Calculated properties

[rev-vdW-DF2] CH(SiCl₂)CHCHCHCH ring adsorbed on the silicon-terminated (210) face of TiSi (axes ordered b < c < a): shortest Cl-Ti distance (adsorbate Cl, surface Ti) = 2.59 angstrom, shortest Si-Ti distance (adsorbate Si, surface Ti) = 2.45 angstrom, longest intra-adsorbate Cl-Si bond length = 2.30 angstrom, internal Si-C bond length of the adsorbate = 1.97 angstrom, longest C-C bond length in the adsorbate = 1.48 angstrom
[RPBE//rev-vdW-DF2] *CH₃CHNCH₃ → *CH₃CNCH₃ + *H over Ru(101̄1) (remark: not checked against measurements): energy change of the surface reaction, each species adsorbed on its own = -0.69 eV
[transition-state theory on r2SCAN+rVV10] non-crystalline Ta₂O₅ with 4.7 surface OH groups per square nanometer, reaction [C2H3O2]H* + HfCl4 → [C2H3O2]HfCl3* + HCl at a full inhibitor layer of acetic acid (bound by AcOH + OH* → C2H3O2* + H2O; 3.9 per nm²), supercell area 1.27 nm², p_gas = 10 Pa (remark: not checked against measurements; one patch of a glass that a learned potential made; the slab has a lower form; with estimated vibrations): Arrhenius activation energy for desorption of the gaseous product at 250 °C = 0.32 eV, base-10 logarithm of the Arrhenius A factor for release of the gaseous product from the surface, in s⁻¹, at 250 °C = 15.0, log10 k_des (k_des in s⁻¹) for the gaseous product at 250 °C = 12.0
[HSE06+D3(BJ)//r2SCAN+rVV10] Sb6 cluster adsorbed on Si(111) with 1 ML H (H to top Si atom ratio of 1:1), most stable configuration found, no reaction with the surface (remark: the same calculation in r2SCAN+rVV10 missed its lab check; rests on an intact structure that is metastable against reacting with the surface): cluster binding energy per atom vs. separated adatoms on the surface (positive = bound) = 2.16 eV, per-atom atomization energy of the supported cluster, to free atoms and the bare surface = 2.45 eV, energy required to break up into separate 4- and 2-atom clusters on the surface = 1.67 eV
[HSE06 on r2SCAN geometries] Ag interstitial in a-As₂Se₃, q = 0, mean over supercells (remark: not checked against measurements; a learned potential made the glass; charge or spin leaves the guest in some cells; the guest binds to a flaw of the glass in some cells): energy barrier to migrate 10 Å from the most stable site = 0.64 eV
[PBE0-D4//rev-vdW-DF2] Fe₂(CO)₆(S₂) in solid form, molecular solid, P1̄, 2 f.u. per primitive cell (remark: the same calculation in rev-vdW-DF2 missed its lab check on differences between like compounds): static energy of sublimation ΔE_sub, phonons and molecular vibrations excluded = 88.6 kJ mol⁻¹, Δ_subH at 298 K = 83.8 kJ mol⁻¹, change in D4 dispersion energy on sublimation (static, gas minus crystal) = 99.3 kJ mol⁻¹
[DFT-r2SCAN] NiSi2 (Fm-3m), free-standing 4.04 nm thick (111) film, 39 atomic layers, both faces Si-terminated and cut 0.78 Å above the next Ni layer, 300 K, current along [10-1], by projection on atomic spheres: fraction of the ballistic conductance carried by layer 37 from the top (Si) = 0.9 %, fraction of the ballistic conductance carried by layer 38 from the top (Ni) = 5.3 %, fraction of the ballistic conductance carried by layer 39 from the top (Si) = 2.2 %
[PBE0-D3(BJ)//ωB97X-D3(BJ)] gas-phase dissociation AgCl(PMe3) → AgCl + PMe3 (remark: not checked against measurements): bond dissociation energy (BDE) at 0 K = 1.93 eV
[ωB97M-V//ωB97X-D3(BJ)] gas-phase dissociation AlCl3(NCMe)⁻ → AlCl2(NCMe)⁻ (as loosely held pieces) + Cl, NCMe: acetonitrile (remark: not checked against measurements): energy of dissociation at 0 K = 4.52 eV
[HISS] extra H atom at an interstitial site near the amorphous HfO₂/amorphous In₂O₃ interface, z = 1.7 Å into a-In₂O₃ (z = 0 at interface 2), nearest bonded atoms 1 O at q = +1 and 2 In at q = -1, ε_F = ε_VBM of a-In₂O₃, μ set by molecular H₂ (remark: one site in one model; not checked against measurements): ΔE_f, charge state +1 = -4.37 eV, ΔE_f, charge state -1 = 4.54 eV
[r2SCAN+rVV10] Si₃₂C₁₆O₄₈H₃₂ model of organosilicate glass (SiCOH) in which one bridge in four is CH₂, reaction Si-O + HF → Si-F + H-O of one molecule with one Si-O bond, one bond selected for low E_TS, r = 1.62 Å, θ(Si–O–Si) = 127°, nearest neighbors of attacked Si: 3 O and 1 C, of leaving O: 2 Si (remark: barely checked against measurements; the glass is a bond-switching model; probably about 0.2 eV too low, to judge by coupled cluster on molecules; the attacked bond doesn't fully break): saddle-point energy (isolated molecule + pristine glass taken as zero) = 0.43 eV, E_TS − E(lowest state of the molecule beside the bond) = 1.02 eV
[HSE06 on r2SCAN geometries] low-density amorphous structure of InGaZnO₄ at 4.75 grams per cubic centimetre, In atom (bonded to 6 O; 2.72 Å from the defect) at interstitial H (charge +1; as a hydroxyl; nearest metals Ga at 2.4 Å, In at 2.7 Å, Ga at 3.3 Å, Zn at 3.5 Å and Ga at 3.7 Å) (remark: such values missed their lab check, which had only other elements; a learned potential made the glass): C_Q (e²qQ/h) of ¹¹⁵In = -248 MHz
[HSE06-D3(BJ)//r2SCAN+rVV10] clean (101̄0) face of ZnO in the wurtzite structure, etch step COF2(g) → COF (on 1 O and 1 Zn) + F (on 2 Zn) (COF2 breaking its C-F bond), periodic slab with a lateral area of 1.34 nm² (remark: not checked against measurements): reaction energy ΔE_r (product relative to isolated reactants) = -2.24 eV
[PBEsol + defect scattering theory] cubic iridium (Fm3̄m, No. 225), C interstitial (Cᵢ) (remark: spin-orbit coupling would change it): Δρ_0/c in the dilute limit = 2.07 μΩ cm per at.%
[HISS] an N vacancy near the interface of SiO2 on the polar faces of GaN, 1.3 Å into the GaN from interface 1, the Ga face, (0001), of GaN against SiO2, at a site bonded to 4 Ga (remark: one site in one model; the defect moves or rebonds away from this site; includes a wider rearrangement of the stack; the same calculation in HSE06 missed its lab check): effective U for charge state 0 = 0.33 eV, effective U for charge state -1 = 1.40 eV, effective U for charge state -2 = -0.34 eV
[HISS] Al₂O₃/GaN(0001) interface with a nearby oxygen vacancy, 0.8 Å into amorphous Al₂O₃ from interface 1, Ga face (0001) of GaN against Al₂O₃, site bonded to 2 Al + 1 Ga (remark: one site in one model; a lower structure may be missing; the same calculation in HSE06 missed its lab check): E_t − E_v (+2/0), GaN = 2.47 eV
[DFT-r2SCAN] O-site F dopant in amorphous InGaZnO (In/Ga/Zn = 4/2/3), q = +1, fluoride, d(F–Ga) = 1.91 Å, 2.05 Å (remark: a learned potential made the glass): highest harmonic vibrational frequency of the defect atoms (host fixed) = 454 cm-1, Bader charge q_Bader of that F = -0.81 e
[LAK on r2SCAN geometries] non-crystalline In-Ga oxide of metal composition In:Ga = 3:1, O atom (bonded to 4 In; 2.96 Å from the defect) at an O vacancy holding one H (charge +1; as H on metal; the missing O was bonded to 3 In; nearest metals In at 2.0 Å, In at 2.1 Å, In at 2.2 Å, In at 3.7 Å and In at 3.7 Å) (remark: such values missed their lab check; a learned potential made the glass): ¹⁷O quadrupole coupling constant (C_Q) = 3.02 MHz
[r2SCAN + T-matrix and Boltzmann transport] diamond (carbon), substitutional Cu (Cu_{C}), neutral defect with 3 unpaired electrons (remark: this method missed its lab check; leaves out scattering by the defect's spin or reorientation): κ_ph (T = 300 K, n_def = 1 × 10¹⁷ cm⁻³) = 2320 W/m·K, lattice thermal conductivity (LTC) with 1 × 10^18 defects/cm^3 at T = 300 K = 2180 W/m·K, lattice heat conductivity for 1 × 10¹⁹ defects per cubic centimeter at 300 K = 1570 W/m·K, phononic thermal conductivity at 300 K with 1 × 10²⁰ defects per cubic centimeter = 589 W/m·K
[r2SCAN+rVV10//rev-vdW-DF2] fragmentation of adsorbed Al(CH₃)ClI into AlClI and CH₃ adspecies on Al-terminated Al₃Ta(110) (remark: this method puts whole depositions too far uphill): energy change of the surface reaction, each species adsorbed on its own = 0.66 eV
[ωB97M-V/SMD//B3LYP-D4] water-induced Ge–O bond scission in the SiGe-oxide model cluster Ge(OH)₂F-OSiH₃ in aqueous media, associative route in pure H₂O, 3 explicit waters in addition to the reactants (remark: this method missed its lab check): reactant complex (RC) electronic energy relative to infinitely separated reactants = -42.9 kJ mol⁻¹, electronic energy ΔE of the first TS (formation of the germanium-oxygen bond) with the isolated reactants as zero = -39.8 kJ mol⁻¹, electronic energy of adduct IM1 with respect to the separated reactants = -59.1 kJ mol⁻¹, electronic energy of the second transition state (hydrogen transfer) with respect to the isolated reactants = -49.7 kJ mol⁻¹, electronic energy ΔE of intermediate 2 (adduct) referenced to the free reactants = -50.2 kJ mol⁻¹, electronic energy of the hydrogen-transfer transition state (TS3) referenced to the infinitely separated reactants = -35.7 kJ mol⁻¹
[rev-vdW-DF2] solid Ti(C7H9N)Br4 (C7H9N has SMILES Cc1cccc(C)n1), molecular C2 phase with a 2-formula-unit primitive cell (remark: this method missed its lab check on differences between like compounds; this functional's sublimation energies depend on the pseudopotentials): static energy of sublimation ΔE_sub, phonons and molecular vibrations excluded = 119.9 kJ mol⁻¹, Δ_subH at 298 K = 115.6 kJ mol⁻¹, static sublimation energy without molecular relaxation = 122.1 kJ mol⁻¹, negative of the intramolecular strain energy in the crystal = -2.3 kJ mol⁻¹
[transition-state theory with Eckart tunneling on PBE0-D3(BJ)//ωB97X-D3(BJ)] gas-phase protolysis MnCp2 + N2H4 → Mn(NH2NH)Cp + CpH (remark: the same calculation in ωB97M-V missed its lab check on rates; a ground state's spin is unsure): common logarithm of the high-pressure limiting rate coefficient in cm³ molecule⁻¹ s⁻¹ at 100 °C = -22.5, common logarithm of the high-pressure limiting rate coefficient in cm³ molecule⁻¹ s⁻¹ at 200 °C = -20.7, common logarithm of the high-pressure limiting rate coefficient in cm³ molecule⁻¹ s⁻¹ at 300 °C = -19.5, common logarithm of the high-pressure limiting rate coefficient in cm³ molecule⁻¹ s⁻¹ at 400 °C = -18.6
[ωB97M-V/C-PCM//B3LYP-D4] the aqueous cleavage of the Si-N bond of Si(NH2)2F-NHSiH3 (a cluster model of silicon nitride) by water, 1 further explicit water, in pure water, associative path (remark: this method missed its lab check): complexation free energy at 25 °C (reactant complex minus separated reactants) = 21.0 kJ mol⁻¹, Gibbs energy change at 25 °C on going from the separated reactants to transition state 1 (Si-O formation accompanied by 2 H transfers) = 73.8 kJ mol⁻¹, Gibbs free energy at 25 °C of adduct intermediate Int1 referenced to the infinitely separated reactants = -23.2 kJ mol⁻¹, ΔG(separated reactants → adduct Int2) at 25 °C = 53.6 kJ mol⁻¹, Gibbs free energy change for forming the third intermediate (adduct) from the isolated reactants at 25 °C = 34.9 kJ mol⁻¹, ΔG_TS4 relative to the sum of the isolated reactants (Si-N scission, T = 25 °C) = 41.1 kJ mol⁻¹